{"compound": "cubic Xe(111) covered by cubic FeNi3(111)", "method": "r2SCAN+rVV10 with HSE06 band edges", "remark": "this method failed a lab check: a barrier's change between two metals on one substrate", "electron barrier [eV]": 3.49, "hole barrier [eV]": 3.48}
{"compound": "cubic BaS(100)/tetragonal MgF2(100)", "method": "r2SCAN+rVV10 with HSE06 band edges", "valence offset (film less substrate) [eV]": 4.68, "conduction offset (film less substrate) [eV]": -1.89}
{"compound": "SnGa2MgN4", "space_group": "I-42m", "method": "r2SCAN+rVV10", "bulk modulus [GPa]": 166}
{"compound": "orthorhombic Sr2PdO3(001) on top of rhombohedral Al2O3(0001)", "method": "r2SCAN+rVV10", "work of separation [J/m²]": 2.28, "shortest distance across [Å]": 1.79, "interface dipole [eV]": -2.54}
{"compound": "hexagonal TaB2(0001) on top of half-Heusler VFeSb(110)", "method": "r2SCAN+rVV10", "shortest distance across [Å]": 2.45, "interface dipole [eV]": 0.902}
{"compound": "Pnma Ni2Si(100) on Im-3m W(100)", "method": "r2SCAN+rVV10", "work of separation [J/m²]": 5.52, "shortest distance across [Å]": 2.42, "contact potential [eV]": 0.319}
{"compound": "Sr2TiO4(001) with a Ta(110) overlayer", "method": "r2SCAN+rVV10", "spacing [Å]": 2.31}
{"compound": "cubic HfO2(110) on top of rhombohedral AlF3(11-20)", "method": "r2SCAN+rVV10", "work of separation [J/m²]": 1.89, "shortest distance across [Å]": 1.88, "interface dipole [eV]": -4.36}